formula & space group & theory & remark & mixing energy relative to Ba$_{2}$SbVO$_{6}$ and Sr$_{2}$SbVO$_{6}$ in the Pm structure [meV per atom] \\
\hline
monoclinic BaSrSbVO$_{6}$ & Pm & revPBE & doubtful: the cell and its end members may not have kept one structure & 8.526 \\